Computed values

Calculations on Ni2ZnGe (P4/mmm) with DFT-r2SCAN yield an atomic volume of 11.9 Å³/atom.
Calculations on ordered W0.5Mo0.5Si2 (P4/mmm) with HISS yield a density of electronic states g(E) within roughly 0.4 eV on either side of the Fermi level of 0.053 states/eV per atom.
Calculations on gallium yttrium nitride (Ga2Y3N5) (R3m) with HSE12+SOC yield a computed lowest direct bandgap of 2.433 eV.
Calculations on Ti2B (R3m) with DFT-r2SCAN (remark: without LO-TO splitting) yield a top zone-centre optical mode of 960 1/cm.
Calculations on monoclinic CaGe2O5 (+1% biaxial strain in the (001) plane) with DFT-HSE06 yield a computed lowest direct bandgap of 4.532 eV.
With DFT-PBEsol, we obtain for AlInPBi (Pmm2) (remark: without LO-TO splitting) a top zone-centre optical mode of 355 1/cm.
With DFT-PBEsol, we obtain for WRuIrRh intermetallic (Pmmm) (on the lattice of WRuIrCo) an electrical resistivity at 300 K of 7.1 μΩ·cm.
Calculations on AlGaN2 (P4/mmm) (1 + 1 superlattice) with HSE06+BSE yield a real part of the complex refractive index at 589 nm with excitonic effects of 2.493.
With DFT-PBEsol, we obtain for ordered Cd0.25Hg0.75S0.25Se0.25Te0.5 (Cm) a K_0 of 47 GPa.
Calculations on ordered Ge0.6875Sn0.3125 (P3m1) with DFT-PBEsol yield a formation energy of 0.09 eV/atom.
With PET-MAD-S 1.6 (machine-learned potential), we obtain for GaAl2B2N5 (R3m) a min. optical phonon freq. at Γ (imag. as negative) of 120.4 1/cm.
Calculations on CaSeO4 (I41/a) with DFT-PBEsol yield a K_0 of 85 GPa.